{"formula": "amorphous oxide with a metal composition of In:Ga:Zn = 2:3:1", "case": "O atom (neighbours Ga at 1.89 Å (which has 4 O), Zn at 2.02 Å (4 O), Zn at 2.04 Å (4 O), In at 2.13 Å (5 O); 2.64 Å from the defect) at an O vacancy (charge +2; the missing O was bonded to 2 In and 2 Ga; nearest metals Ga at 2.2 Å, In at 2.4 Å, In at 2.5 Å, Ga at 3.0 Å and Ga at 3.3 Å), broadening = 1 eV, energy calibrated to expt. ZnO peak", "xc": "r²SCAN with a full core hole", "remark": "not checked against measurements; a learned potential made the glass", "O K-edge absorption cross section at the 1st of 2 peaks [Mb]": 1.31, "maximum cross-section σ_max of O K-edge absorption peak 2 of 2 [Mb]": 0.38}
{"formula": "melt-quenched amorphous InGaZnO4 (quench rate 3 K/ps)", "case": "O atom (of a hydroxyl; neighbours Zn at 2.00 Å (which has 5 O), Zn at 2.05 Å (4 O), In at 2.21 Å (5 O); H at 1.001 Å; 1.0 Å from the defect) at interstitial H (charge +1; as a hydroxyl; nearest metals Zn at 2.4 Å, Zn at 2.4 Å, In at 2.5 Å, Ga at 2.6 Å and Ga at 2.9 Å), broadening = 1 eV, energy calibrated to expt. ZnO peak", "xc": "LAK with a full core hole on r²SCAN geometries", "remark": "not checked against measurements; a learned potential made the glass; includes a lasting rearrangement of the glass", "O K-edge absorption cross section at the 1st of 2 peaks [Mb]": 1.73, "maximum cross-section σ_max of O K-edge absorption peak 2 of 2 [Mb]": 0.37}
{"formula": "amorphous In-Ga oxide (In:Ga = 2:1)", "case": "O atom (neighbours Ga at 1.97 Å (which has 4 O), Ga at 2.10 Å (5 O), In at 2.12 Å (6 O), In at 2.23 Å (7 O); 1.89 Å from the defect) at an O vacancy (charge +2; the missing O was bonded to 2 In and 1 Ga; nearest metals Ga at 2.0 Å, In at 2.3 Å, In at 2.5 Å, Ga at 2.7 Å and In at 3.0 Å), 1 eV broadening, energy scale calibrated to ZnO's measured peak", "xc": "LAK with a full core hole on r²SCAN geometries", "remark": "not checked against measurements; a learned potential made the glass", "O K-edge absorption cross section at the 1st of 2 peaks [Mb]": 1.27, "maximum cross-section σ_max of O K-edge absorption peak 2 of 2 [Mb]": 0.64}
{"formula": "amorphous In-Zn-O with In:Zn = 2:1", "case": "mean spectrum of 8 random O atoms, defect-free, melt-quenched sample 1, broadened by 1 eV, energy scale aligned to the experimental peak of ZnO", "xc": "LAK with a full core hole on r²SCAN geometries", "remark": "not checked against measurements; a learned potential made the glass", "oxygen K-shell absorption cross-section σ at the spectrum's only peak [Mb]": 0.83}